DFT (r2SCAN) run on rhombohedral Zn3InAlSe6 (R3, #146), +3% isotropic strain within the (0001) plane finished: threshold energy for strong absorption (10 per micrometer) = 3.140 eV, reflectivity at 589 nm = 22.22 %, 589 nm refractive index = 2.777, optical constant k at λ = 589 nm = 0.126, 193 nm refractive index = 2.385, optical constant k at λ = 193 nm = 1.975
DFT-PBEsol run on hexagonal NbAu2 (P6/mmm, #191), +1% isotropic strain within the (0001) plane (remark: doubtful) finished: Fermi velocity averaged over the Fermi surface = 5.720 10⁵ m/s
hybrid DFT (HSE06) run on Ca2OsBiO6 (R-3), -3% biaxial strain in the (0001) plane, other dimensions held finished: maximum atom-resolved spin moment = 2.228 Bohr magnetons, median of the optical transition energies = 7.034 eV, strain energy = 32.97 meV/atom, mean biaxial stress (tension positive) = -13.31 GPa
MACE-MPA-0 (machine-learned potential) run on trigonal SrRuFeO6 (P-31m, #162) (remark: not the ground state) finished: Hill-averaged shear modulus GH = 20.90 GPa, Young's modulus (Voigt–Reuss–Hill average) = 55.52 GPa, max. Γ phonon freq. (computed cell) = 567.0 1/cm, energy difference ΔE with respect to the P312 ordered configuration = 60.34 meV/atom, νH = 0.328, polycrystalline P-wave velocity = 4.270 km s⁻¹
DFT-PBEsol run on cubic KBaBi (F-43m, #216) finished: bulk modulus = 19 GPa
DFT-PBEsol run on tetragonal InAl4As4Sb (I-4m2, #119) finished: lowest zone-center optical phonon frequency (negative if imaginary) = 50.77 1/cm
BEEF-vdW run on tetragonal NiO (I4/m, #87), lattice fixed to that of ZnO finished: net magnetization = 1.00 Bohr magnetons per atom
MACE-MPA-0 (machine-learned potential) run on monoclinic GdYO4 (C2/m, #12), 64% unlike-species pairs, C2/m ordering finished: Hill-averaged shear modulus GH = 48.78 GPa, Young's modulus (Voigt–Reuss–Hill average) = 132.0 GPa, max. Γ phonon freq. (computed cell) = 874.8 1/cm, energy difference ΔE with respect to the Cm ordered configuration = -0.229 meV/atom, νH = 0.353, polycrystalline P-wave velocity = 5.817 km s⁻¹